DFT results

CH2CC adsorbed on Al/Ni-terminated NiAl(110) | rev-vdW-DF2 | net Bader charge on the adsorbate: -1.52 e | work function change on adsorption (one adsorbate per 0.94 nm²): -0.28 eV | highest harmonic wavenumber of the adsorbate: 3102 cm-1
alpha-Al₂O₃, C_O–Ga_Al, charge +2, C1 symmetry | RPBE at r²SCAN's lattice | mean distance from C to 2 O neighbours (for the defect's C): 1.538 Å
vapor-phase elimination of atomic Cl from OsO₂Cl₂ to give OsO₂Cl | CCSD(T)//ωB97X-D3(BJ) (remark: not checked against measurements; some of this molecule's thresholds have a large triples correction) | bond dissociation energy at 0 K: 2.46 eV
gas-phase reaction TaH5 + H2S → TaH4(SH) + H2 | transition-state theory on ωB97M(2)//PBE0-D3(BJ) (remark: not checked against measurements; the reactants first form a complex; the barrier from the reactants' complex may be much higher) | log10 of the rate per molecule in s⁻¹ under 100 Pa of the co-reactant (200 °C): 4.1 | log10 of the rate per molecule in s⁻¹ under 100 Pa of the co-reactant (300 °C): 3.9 | log10 of the rate per molecule in s⁻¹ under 100 Pa of the co-reactant (400 °C): 3.8
one Ag atom on free-standing pristine monolayer 1H-WSe2, at 6% biaxial tension, where it lands | r²SCAN+rVV10 (remark: the spin state depends on the k-mesh) | Hirshfeld moment of Ag: 0.00 μB | net spin moment: 1 μB
Ga(iPr)3 adsorbed on α-cristobalite SiO2(101) with 4.9 single silanols per nm², coverage 0.61 per nm², intact | r²SCAN+rVV10 | net Bader charge on the adsorbate: -0.01 e | vacuum level shift on adsorption: 0.14 eV
the reaction Ir(Me-amd)* → Ir* + Me-amd* on Ir(111), Me-amd: N,N'-dimethylacetamidinate | r²SCAN+rVV10//rev-vdW-DF2 (remark: this method puts whole depositions too far uphill) | reaction energy (each species adsorbed separately): 0.22 eV
gaseous Ir(OH)3, name: trihydroxoiridium | binary-encounter-Bethe (BEB) theory on Hartree-Fock orbitals with an ωB97M-V threshold (remark: not checked against measurements; Hartree-Fock's electronic state may differ from DFT's) | total electron-impact ionization cross section at 70 eV: 10.4 Å² | total electron-impact ionization cross section at 100 eV: 10.5 Å² | total electron-impact ionization cross section at 200 eV: 8.98 Å² | total electron-impact ionization cross section at 500 eV: 5.60 Å² | total electron-impact ionization cross section at 1000 eV: 3.48 Å²
Cl at an interstitial site in amorphous In-Zn oxide (In:Zn = 1:3 at. ratio), at a site where it rests at charge -1 as a chloride ion, with Cl bonded to Zn at 2.26 Å, Zn at 2.62 Å, Zn at 2.79 Å, In at 2.83 Å, Fermi level at the conduction band minimum, against ½Cl2 | r2SCAN meta-GGA (remark: a learned potential made the glass; not checked against measurements; one site in one model; includes a lasting rearrangement of the glass) | formation energy (charge -1): -0.25 eV
zinc-blende GeSi (F-43m), Mg on Ge's site, ordered model, charge -2, no free-carrier scattering, 1e20 defects/cm³ | HSE06 (partly with r²SCAN force constants) + T-matrix and Boltzmann transport (remark: the same calculation in r2SCAN missed its lab check on dopants that give free carriers; the change in the bonds probably reaches beyond the atoms calculated; the real, disordered material conducts heat much less well) | reduction of the lattice thermal conductivity at 300 K: 59 % | added thermal resistivity at 300 K: 11 m K/kW
gadolinium-doped HfO₂ in the polar Pca2_1 phase, Gd on 6.25% of cation sites with compensating V_O on 1.56% of O sites, stress-free, one quasi-random Hf30Gd2O63 cell, single domain, axis 1 the long one and 3 along the polarization as counted from fluorite | r²SCAN+rVV10 (remark: not checked against measurements) | piezoelectric constant e33: -1.42 C/m² | piezoelectric constant e31: -1.42 C/m² | piezoelectric constant e32: -1.45 C/m² | piezoelectric constant e15: -0.21 C/m² | piezoelectric constant e24: 0.60 C/m²
a-In-Ga-O (cation ratio In:Ga = 1:1), O atom (bonded to 1 In and 2 Ga; 3.92 Å from the defect) at interstitial H (charge +1; as a hydroxyl; nearest metals Ga at 2.3 Å, Ga at 2.3 Å, Ga at 2.5 Å, Ga at 2.9 Å and In at 3.2 Å) | r2SCAN meta-GGA (remark: such values missed their lab check; a learned potential made the glass) | quadrupole coupling C_Q of ¹⁷O: 4.94 MHz | field-gradient asymmetry η: 0.41